First-principles data

compound	space group	case	experiment	functional	result
trigonal Ge2Sb2Te4Se	P3m1	-	-	r²SCAN+D4	ρ_calc 6.25 g cm⁻³; decomposition energy ΔE_d (compound minus competing phases) 36 meV/atom
cubic KRhHg3	Pm-3m	-	-	GGA-PBE	ρ_calc 8.19 g cm⁻³; decomposition energy ΔE_d (compound minus competing phases) 21 meV/atom; cohesion energy 1.60 eV atom⁻¹; Fermi-level density of states 0.29 per eV per atom
Sr5Au2O8	I4/mmm	-	-	r²SCAN	ρ_calc 6.60 g cm⁻³; decomposition energy ΔE_d (compound minus competing phases) 127 meV/atom; cohesion energy 4.64 eV atom⁻¹
Ra2BiI	R-3m	-	-	r²SCAN+rVV10	ρ_calc 6.51 g cm⁻³; decomposition energy ΔE_d (compound minus competing phases) -7 meV/atom; cohesion energy 3.31 eV atom⁻¹
monoclinic CdFeF4	C2/c	-	-	r²SCAN+U	ρ_calc 5.37 g cm⁻³; decomposition energy ΔE_d (compound minus competing phases) 29 meV/atom
hexagonal LaAlGe	P-6m2	-	-	r²SCAN	ρ_calc 5.58 g cm⁻³; decomposition energy ΔE_d (compound minus competing phases) 15 meV/atom; cohesion energy 4.59 eV atom⁻¹; Fermi-level density of states 0.20 per eV per atom
monoclinic Na5Sc3Zr2Se10	C2/m	NSP calculation	-	r²SCAN+rVV10	ρ_calc 4.52 g cm⁻³; cohesion energy 4.59 eV atom⁻¹; Fermi-level density of states 0.216 per eV per atom
cubic YHfFe4	F-43m	-	-	GGA-PBE	ρ_calc 8.99 g cm⁻³; decomposition energy ΔE_d (compound minus competing phases) 30 meV/atom; cohesion energy 5.22 eV atom⁻¹; Fermi-level density of states 0.55 per eV per atom
LiEuBr3	Pnma	-	-	r²SCAN	ρ_calc 4.94 g cm⁻³; decomposition energy ΔE_d (compound minus competing phases) 0 meV/atom; cohesion energy 3.64 eV atom⁻¹
hexagonal Cs3V2Br9	P63/mmc	-	-	r²SCAN+U	ρ_calc 4.19 g cm⁻³; decomposition energy ΔE_d (compound minus competing phases) -48 meV/atom
monoclinic Fe2O3	C2	-	Fe2O3 (hematite, R-3c): density = 5.2 g/cm³ (298 K)	r²SCAN+U	ρ_calc 5.06 g cm⁻³; decomposition energy ΔE_d (compound minus competing phases) 50 meV/atom
LiAlSiS4	Pc	-	-	r²SCAN	ρ_calc 2.13 g cm⁻³; decomposition energy ΔE_d (compound minus competing phases) 19 meV/atom; cohesion energy 4.24 eV atom⁻¹